Simulation summary

crystal; system; functional; remark; result
0.25 ML O(hcp)/Ru(0001)-(2×2); "surface Ru atom (bonded to 9 Ru, and to O of the adsorbate; 1.2 Å below the adsorbate-free surface's top heavy atom) beside intact adsorbed HCOOH, θ = 0.99 nm⁻²"; r²SCAN on r²SCAN+rVV10 geometries; -; "ground-state partial charge on Ru from Bader analysis 0.17 e; Bader charge on Ru in the core-hole state, including the charge of the hole -0.12 e"
bare RuAl(110); "surface Ru atom (bonded to 6 Al and 4 Ru, and to O of the adsorbate; 0.2 Å above the adsorbate-free surface's top heavy atom; one of 2 alike) beside intact adsorbed O2, coverage 1.00 per nm²"; r²SCAN on r²SCAN+rVV10 geometries; at best metastable, as a reacted form is lower; "ground-state partial charge on Ru from Bader analysis -1.14 e; Bader charge on Ru in the core-hole state, including the charge of the hole -1.09 e"
an extra Ru atom in fluorosilicate glass (SiOF) with 7% F; charge +1, mean over cells' lowest sites; r²SCAN; the glass is a bond-switching model; "Bader charge on the Ru atom 0.81 e; total magnetic moment 3 μB"